Computed values

Q: What does MACE-MPA-0 (machine-learned potential) give for GaAl5N5P [P3m1]?
A: The lowest optical phonon at the zone centre (negative if imaginary) is 73.21 cm⁻¹.

Task: estimate the GFN1-xTB (tight binding) result for SiGe3 [R3m] (-1.5% biaxial strain in the (0001) plane).
Answer: lowest optical phonon at the zone centre (negative if imaginary) 45.52 cm⁻¹

Q: What does PET-OMat-S (machine-learned potential) give for AuIn₅S₄Se₄ [P-42m]?
A: The lowest optical phonon at the zone centre (negative if imaginary) is 11.74 cm⁻¹.

Q: What does r2SCAN give for ordered In₀.₅Al₀.₅BN₂ [I-4]?
A: The lowest optical phonon at the zone centre (negative if imaginary) is 254.4 cm⁻¹.

Task: estimate the MACE-MPA-0+D3(BJ) (machine-learned potential) result for cadmium mercury zinc sulfide (CdHgZn₅S₇) [R3m].
Answer: lowest optical phonon at the zone centre (negative if imaginary) 22.26 cm⁻¹

Task: estimate the r2SCAN result for Ra₄S₃O [C2/m].
Answer: lowest optical phonon at the zone centre (negative if imaginary) -34.17 cm⁻¹, mean electronic relative permittivity 4.515 and long-wavelength refractive index (mean over directions) 2.125

Q: What does PBEsol give for lanthanum hafnium niobium oxide (LaHfNbO₆) [P-31c] (+1% (0001) biaxial strain)?
A: The lowest optical phonon at the zone centre (negative if imaginary) is 65.54 cm⁻¹, the mean electronic relative permittivity is 4.743, the long-wavelength refractive index (mean over directions) is 2.178 and the birefringence (extraordinary less ordinary index) is -0.218.

Task: estimate the PBEsol result for platinum cadmium oxide (Pt₃CdO₆) [Cmmm].
Answer: lowest optical phonon at the zone centre (negative if imaginary) 103.6 cm⁻¹, mean lattice thermal conductivity at 300 K 41.78 W/(m K) and mean lattice thermal conductivity at 300 K with a single isotope of each element 42.94 W/(m K)

Q: What does PBEsol+D3(BJ) give for Ag₃SO₄F [P-43m] (8 GPa)?
A: The lowest optical phonon at the zone centre (negative if imaginary) is -50.98 cm⁻¹.

Q: What does PET-OMat-S (machine-learned potential) give for titanium rhodium arsenide (TiRhAs) [F-43m]?
A: The lowest optical phonon at the zone centre (negative if imaginary) is 210.7 cm⁻¹, the mean lattice thermal conductivity at 300 K is 27.30 W/(m K) and the mean lattice thermal conductivity at 300 K with a single isotope of each element is 27.59 W/(m K).

Task: estimate the PET-OMat-S (machine-learned potential) result for magnesium beryllium cadmium sulfide (Mg₂BeCdS₄) [R3m].
Answer: lowest optical phonon at the zone centre (negative if imaginary) 24.87 cm⁻¹

Task: estimate the PBEsol result for Fe₃Ga intermetallic [Immm].
Answer: lowest optical phonon at the zone centre (negative if imaginary) 138.7 cm⁻¹

Q: What does LDA give for nickel sulfide (NiS) [R-3m]?
A: The lowest optical phonon at the zone centre (negative if imaginary) is 159.5 cm⁻¹.

Q: What does HSE06 give for AlB2-type MgB₂ [P6/mmm] (+1.5% [11-20] uniaxial strain) (remark: doubtful: the k-mesh, or the interpolation on it, may be too coarse)?
A: The lowest optical phonon at the zone centre (negative if imaginary) is 277.4 cm⁻¹.

Task: estimate the r2SCAN result for ordered Ca₀.₂₅Sr₀.₇₅S [P4/mmm] (-1.5% (100) biaxial strain).
Answer: lowest optical phonon at the zone centre (negative if imaginary) 63.11 cm⁻¹, mean electronic relative permittivity 4.388 and long-wavelength refractive index (mean over directions) 2.095

Task: estimate the MACE-MPA-0 (machine-learned potential) result for thallium aluminum sulfide (TlAlS₂) [C2/c] (remark: doubtful: it relaxed to a cell whose proportions differ from the given one's by over 8%).
Answer: lowest optical phonon at the zone centre (negative if imaginary) 25.17 cm⁻¹

Task: estimate the PBEsol result for potassium strontium tin telluride (K₂SrSnTe₄) [I-42m] (+0.75% [100] uniaxial strain).
Answer: lowest optical phonon at the zone centre (negative if imaginary) 47.50 cm⁻¹

Task: estimate the HSE06 result for L12 ZrRh₃ (+2.4% (111) biaxial strain).
Answer: lowest optical phonon at the zone centre (negative if imaginary) 144.3 cm⁻¹

Q: What does PBEsol give for SrCuPb intermetallic [I4₁md] (at the lattice parameters of SrCuGe)?
A: The lowest optical phonon at the zone centre (negative if imaginary) is 51.14 cm⁻¹.

Experiment gives unstrained SiC (phase not stated) an electronic permittivity of 6.7 (table mostly at 300 K) and a refractive index of 2.62 (at 690 nm, 298 K).
Task: estimate the r2SCAN result for 8H-SiC [P63mc] (+3% uniaxial strain along [1-100]).
Answer: lowest optical phonon at the zone centre (negative if imaginary) 113.1 cm⁻¹, mean electronic relative permittivity 6.665 and long-wavelength refractive index (mean over directions) 2.582

Q: What does PET-MAD-S 1.6 (machine-learned potential) give for Hg2Ge2P3Bi [C2]?
A: The lowest optical phonon at the zone centre (negative if imaginary) is 30.30 cm⁻¹.

Task: estimate the PBEsol result for V5MoSi2 [P-4m2].
Answer: lowest optical phonon at the zone centre (negative if imaginary) 149.1 cm⁻¹

Task: estimate the PBEsol result for lutetium aluminum tantalum oxide (LuAlTa₂O₈) [Cmmm].
Answer: lowest optical phonon at the zone centre (negative if imaginary) 11.34 cm⁻¹, mean electronic relative permittivity 4.854 and long-wavelength refractive index (mean over directions) 2.203

Q: What does HSE06 give for magnesium cadmium zinc selenide (MgCd₃Zn₂Se₆) [P3m1] (+2.4% (11-20) biaxial strain, out-of-plane dimension fixed)?
A: The lowest optical phonon at the zone centre (negative if imaginary) is 25.61 cm⁻¹.

Q: What does HSE06 give for TaMoVCrC₂ [P4mm] (+2% [110] uniaxial strain)?
A: The lowest optical phonon at the zone centre (negative if imaginary) is 146.5 cm⁻¹.

Task: estimate the PBEsol result for CaAg5 [F-43m].
Answer: lowest optical phonon at the zone centre (negative if imaginary) 45.84 cm⁻¹

Task: estimate the PBEsol result for TiW intermetallic [Fd-3m] (at the lattice parameters of VW).
Answer: lowest optical phonon at the zone centre (negative if imaginary) 176.0 cm⁻¹

Task: estimate the SG4 result for Mg₅PdAl intermetallic [P4/mmm].
Answer: lowest optical phonon at the zone centre (negative if imaginary) 123.5 cm⁻¹

Task: estimate the HISS result for yttrium silver phosphide (YAgP) [P-6m2].
Answer: lowest optical phonon at the zone centre (negative if imaginary) 72.47 cm⁻¹

Task: estimate the MEAM (force field) result for MnFe3 [Pm-3m].
Answer: lowest optical phonon at the zone centre (negative if imaginary) 129.1 cm⁻¹

Task: estimate the rVV10 result for AgCN [R3m].
Answer: lowest optical phonon at the zone centre (negative if imaginary) 130.5 cm⁻¹

Q: What does r2SCAN give for chalcopyrite AgTlSe2 [I-42d]?
A: The lowest optical phonon at the zone centre (negative if imaginary) is 24.01 cm⁻¹, the mean lattice thermal conductivity at 300 K is 1.167 W/(m K), the lattice thermal conductivity across the c axis at 300 K is 1.178 W/(m K), the lattice thermal conductivity along the c axis at 300 K is 1.144 W/(m K) and the mean lattice thermal conductivity at 300 K with a single isotope of each element is 1.169 W/(m K).